Calculated properties

[r²SCAN+D3(BJ)] tetragonal NbZrHfVO8 [I-4, no. 82], under 6 GPa: net magnetization = 0.17 Bohr magnetons per atom
[PBE+U] Mg3CoGe2O8 [P21/c]: net magnetization = 0.21 Bohr magnetons per atom
[PBE] tetragonal RuHfSr2O6 [I4/m, no. 87], ε_[110] = -1.2%, uniaxial: net magnetization = 0.20 Bohr magnetons per atom
[PBEsol] Gd2CF2 [P-3m1]: net magnetization = 2.80 Bohr magnetons per atom
[r2SCAN] B2 CoSi, (111) biaxial strain, ε = +3.6%: net magnetization = 0.47 Bohr magnetons per atom
[r²SCAN+rVV10] SnVS4 [P-3m1]: net magnetization = 0.19 Bohr magnetons per atom
[PBE] CdMnS2 [R3m] (remark: not the ground state): net magnetization = 1.25 Bohr magnetons per atom
[PBEsol] tetragonal NbFeBa2O6 [P4/mmm, no. 123], (001) in-plane biaxial strain of +2%, no out-of-plane cell relaxation: net magnetization = 0.41 Bohr magnetons per atom
[r2SCAN] triclinic MnNaO2 [P-1, no. 2]: net magnetization = 0.00 Bohr magnetons per atom
[HSE03] rhombohedral FeBiO3 [R3c, no. 161], under 5 GPa: net magnetization = 0.00 Bohr magnetons per atom; vs measured: FeBiO3 (perovskite): saturation moment per atom 0.01 μB (in a saturating field, 5 K, weak ferromagnetism of canted antiferromagnet, epitaxial film, SQUID magnetometry)
[PBEsol] SrEuTi2O6 [Fm-3m], at 6 GPa: net magnetization = 0.68 Bohr magnetons per atom
[LDA] Ti2NbVO8 [C2/m]: net magnetization = 0.16 Bohr magnetons per atom
[PBE] cubic Al2CoZr3B [Fd-3m, no. 227]: net magnetization = 0.00 Bohr magnetons per atom
[RPBE] orthorhombic CuMnF4 [Cmmm, no. 65]: net magnetization = 0.67 Bohr magnetons per atom
[PBE] MnRuCo2Pb2 [P-3m1], -0.75% uniaxial strain along [1-100]: net magnetization = 0.93 Bohr magnetons per atom
[LDA] orthorhombic Fe2BaP2I2 [Immm, no. 71]: net magnetization = 0.32 Bohr magnetons per atom
[LDA] tetragonal CoS [P4/nmm, no. 129], at the lattice parameters of FeS: net magnetization = 0.15 Bohr magnetons per atom
[PBE] Cu2Sb-type AlMnGe, under uniaxial strain of -3% in the [001] direction, other dimensions fixed: net magnetization = 0.57 Bohr magnetons per atom; vs measured: unstrained AlMnGe (Cu2Sb type, P4/nmm): saturation moment per atom 0.567 μB
[WC] Li4Co3OF8 [Cm], +1% biaxial strain in the (100) plane: net magnetization = 0.56 Bohr magnetons per atom
[LDA] trigonal CuCdO2 [P3m1, no. 156]: net magnetization = 0.00 Bohr magnetons per atom
[PBE] trigonal NiCo2Pt [P3m1, no. 156], ε_[1-100] = -2.4%, uniaxial: net magnetization = 1.10 Bohr magnetons per atom
[PBEsol] hexagonal FeScGe [P-62m, no. 189], (10-10) biaxial strain, ε = +1%: net magnetization = 0.60 Bohr magnetons per atom
[PBE] NiAs-type FeTe: net magnetization = 0.91 Bohr magnetons per atom
[PBE] tetragonal NbCrN2 [P4/mmm, no. 123], ε_[001] = -0.8%, uniaxial: net magnetization = 0.55 Bohr magnetons per atom